r2SCAN predicts that niobium metal [Im-3m] (in shear on (112) along [11-1], other stresses relaxed) (remark: the structure may change to another form before the highest stress; past the first instability in r2SCAN) has a min. phonon freq. (31.5% shear strain, small-supercell q-points, excl. Γ acoustic modes, imaginary if < 0) of 0.99 THz and a min. phonon freq. (38.5% shear strain, small-supercell q-points, excl. Γ acoustic modes, imaginary if < 0) of -1.58 THz. ωB97M-V/C-PCM//B3LYP-D4 predicts that hydrolytic Si–F bond cleavage by aqueous acid (H3O⁺) in the Si(SiH3)3–F cluster model of halogen-etched Si (4 further explicit waters, etchant at 1 mol/L, associative path) (remark: this method missed its lab check; in ωB97M-V/SMD it lies below a neighboring minimum, so is no barrier from that side; probably too high, as the hydronium must stay beside the bond) has a ΔG_TS2 (Si-F breaking + H transfer, T = 25 °C, relative to the free reactants) of 74.8 kJ/mol. LAK on r2SCAN geometries gives an In atom (bonded to 6 O at 2.07 to 2.23 Å) (the lower in coupling of 2 such) in amorphous In-Ga-Zn oxide (In:Ga:Zn = 2:1:1) (defect-free, quenched sample 8) (remark: such values missed their lab check, which had only other elements; a learned potential made the glass) a ¹¹⁵In NQCC (C_Q) of -150 MHz. r2SCAN+rVV10 predicts that a short-circuited TaC(111)/Al0.75Y0.25N(0001)/TaC(111) capacitor with a wurtzite film and C-terminated electrodes (8 cation planes thick, ordered alloy with zigzag chains of the rarer cation, rock-salt TaC strained to fit the film, abrupt single-domain model, planes counted from the interface that the polarization points away from) (remark: not checked against measurements; the electrode is strained by up to 6.2%) has an average atoms-in-molecules (AIM) charge per cation in cation layer 1 of 2.26 e, an average atoms-in-molecules (AIM) charge per cation in cation layer 2 of 2.27 e, an average atoms-in-molecules (AIM) charge per cation in cation layer 3 of 2.28 e, an average atoms-in-molecules (AIM) charge per cation in cation layer 4 of 2.28 e, an average atoms-in-molecules (AIM) charge per cation in cation layer 5 of 2.28 e and an average atoms-in-molecules (AIM) charge per cation in cation layer 6 of 2.28 e. rev-vdW-DF2 predicts that the formation of Mo(HI)NI2* from Mo(NH)I3* on the Mo/N-terminated (001) surface of β-Mo2N (remark: this method missed its lab check; the program warned about an electronic state; only an estimate, as no saddle converged) has an activation energy from the adsorbed reactant of 2.59 eV. PBEsol on HSE06 geometries predicts that an aluminum-for-tin substitution paired with an aluminum-for-tin substitution in cassiterite (stannic oxide) (charge -1, spin 1/2, about Cs symmetry, nucleus: O with 1 Al at 1.97 Å and 2 Sn at 2.07 to 2.08 Å, 2.79 Å from the atom with the most spin, mean of 2 alike) has an isotropic ¹⁷O hyperfine constant A_iso of -2.81 MHz, a ¹⁷O dipolar hyperfine coupling T (A∥ = a_iso + 2T) of -8.10 MHz, a quadrupolar coupling constant χ of oxygen-17 of 5.42 MHz and a spin density integrated over the atom's Voronoi cell of 0.052 electrons. rev-vdW-DF2 predicts that Re_4 cluster on monolayer MoTe2 (unreacted with the surface) (remark: the same calculation in r2SCAN+rVV10 missed its lab check; rests on an intact structure that is metastable against reacting with the surface; the flat form isn't level) has a ΔE(upright or heaped − flat-lying) of -0.72 eV. ωB97M-V/SMD//B3LYP-D4 predicts that the intermediate in the aqueous cleavage of the Ge-O bond of Ge(OH)3-OSiH3 (a cluster model of SiGe's oxide) by F⁻ (1 further explicit water, etchant at 1 mol/L, associative path; at this point: adduct) has a Wiberg index of the scissile Ge–O bond to the leaving group of 0.54, a partial charge on the central Ge from IAO population analysis of 1.75 e, an IAO partial charge of the leaving oxygen atom of -1.00 e and a new-bond Ge–F Wiberg index of 0.47. r2SCAN predicts that nonpolar layered hexagonal AlN in which the layers are held flat, magnesium substitutes for 6.25% of the cations and 2.08% of the nitrogen sites are left empty to compensate (stress-free, one quasi-random Al45Mg3N47 cell) (remark: not checked against measurements) has a ΔE relative to wurtzite of 163.7 meV per formula unit. r2SCAN predicts that a tin-for-silicon substitution paired with a fluorine-for-oxygen substitution in quartz (silicon dioxide) [P3221] (charge 0, C1 symmetry, local vibrational mode: the only one, mainly a stretch of Si-F, in a phonon gap) (remark: its lab check passed, but had no case like this) has an ω_harm of 931 cm-1 and a wavenumber ν̃ in the harmonic approximation (Si-30 replacing one Si-28 atom 1.58 Å away from the defect's F) of 918 cm-1. r2SCAN+rVV10//rev-vdW-DF2 gives the elementary step AlH3Cl* → AlH3* + Cl* on the Al/Cu-terminated θ-CuAl2(101) surface (remark: the same calculation in rev-vdW-DF2 missed its lab check) an activation energy from the adsorbed reactant of 0.14 eV. HSE06 ΔSCF on r2SCAN+rVV10 geometries gives a C atom (bonded to 2 H, C and Al; one of 3 alike) of intact adsorbed Al(iBu)3 on (0001)-oriented α-Al2O3 with its surface hydroxylated to 15.3 bridging OH per nm² (coverage 0.73 per nm²) (remark: its lab check passed, but had no case like this) a binding energy Eb of the carbon 1s level with respect to the vacuum level of the surface without adsorbates (calibrated to one measured line) of 287.32 eV. r2SCAN+rVV10 gives a Zn adatom on Ni(100) (remark: this method missed its lab check on metal adatoms) an adatom binding energy relative to the free atom (negative = bound) of -2.225 eV. HSE06 (relaxed in HSE06) predicts that O vacancy in amorphous In–Y–O with a cation ratio In:Y of 5:1 (8 sampled sites that can trap electrons, Fermi level at the conduction band minimum) (remark: a learned potential made the glass; not checked against measurements) has a proportion of sites with equilibrium charge state +2 of 88 % and a proportion of sites with equilibrium charge state 0 of 12 %. ωB97M-V//r2SCAN+rVV10 gives the reaction O-Ga(NMe2)2* + H2O → O-Ga(NMe2)(OH)* + HNMe2 (co-reactant's ligand exchange; following O-H* + Ga(NMe2)3 → O-Ga(NMe2)2* + HNMe2; the grafted Ga is bonded to one O and one OH of the surface) on β-Ga2O3(010), hydroxylated, terminal OH 5.8 nm⁻², bridging OH 5.8 nm⁻² (1.37 nm² cell) (remark: not checked against measurements; other bonds change too) a reaction energy ΔE, separated reactants → separated products of -0.06 eV and a desorption energy of the gas-phase product of 0.76 eV. r2SCAN predicts that an O atom (bonded to 1 Ga and 2 Zn; 2.01 Å from the defect) at interstitial H (charge +1; as a hydroxyl; nearest metals Ga at 2.4 Å, Zn at 2.5 Å, Zn at 2.6 Å, Zn at 2.8 Å and Ga at 2.9 Å) in amorphous gallium-zinc oxide (1:2 Ga:Zn) (remark: not checked against measurements; a learned potential made the glass; includes a lasting rearrangement of the glass; without the cell's charged background, about 0.2 eV higher per unit of positive charge; with the core hole its sign may differ) has an O 1s binding energy shift without final-state effects, relative to the O average in the defect-free film of 0.10 eV and an initial-state contribution to the O 1s binding energy shift, referenced to the same atom with no defect present of 0.25 eV.